thermal ALD of rhodium on Rh(111) with [RhCl(CO)₂]2 as the precursor and H₂O₂ as the co-reactant, doses: 10 Pa for 2 s then 100 Pa for 10 s, with 5 s purges; a mean-field microkinetic model on rev-vdW-DF2 (worse than guessing on published processes) (remark: this model missed its lab check; the model has no sink for the precursor's carbon, so any that stays limits growth; rests on which adsorbates are assumed to crowd each other; the film may be impure; near this end, growth may be false, as it's under a layer whose volatility is assumed); lowest temperature of the ALD window (scanned from 50 to 400 °C) 125 °C
two-step (AB) thermal ALD of W on single-crystal W(110), A = WCl₆, B = SiH₄, doses: 10 Pa for 2 s then 100 Pa for 10 s, with 5 s purges; a mean-field microkinetic model on RPBE//rev-vdW-DF2 (worse than guessing on published processes) (remark: this model missed its lab check; some by-products' volatility is assumed); lowest temperature of the ALD window (scanned from 50 to 400 °C) 275 °C; highest temperature of the ALD window (scanned from 50 to 400 °C) 400 °C
thermal ALD of Cu on Cu(111) from Cu(P(CH3)3)Cp, then (CH3)2NNH2, doses: 10 Pa for 2 s then 100 Pa for 10 s, with 5 s purges; a mean-field microkinetic model on optB88-vdW//rev-vdW-DF2 (worse than guessing on published processes) (remark: this model missed its lab check; the precursor already loosens a ligand as it lands; the model has no sink for the precursor's carbon, so any that stays limits growth); lowest temperature of the ALD window (scanned from 50 to 400 °C) 400 °C
thermal ALD of MoSi2 on Mo/Si-terminated tetragonal MoSi2(110) from MoF6, then Si3H8, doses: 10 Pa for 2 s then 100 Pa for 10 s, with 5 s purges; a mean-field microkinetic model on r2SCAN+rVV10//rev-vdW-DF2 (worse than guessing on published processes) (remark: this model missed its lab check; some by-products' volatility is assumed; saturation is unsure, as dense layers rebuild the surface; a dose's limit may be the assumed depth at some temperatures); lowest temperature of the ALD window (scanned from 50 to 400 °C) 250 °C; highest temperature of the ALD window (scanned from 50 to 400 °C) 400 °C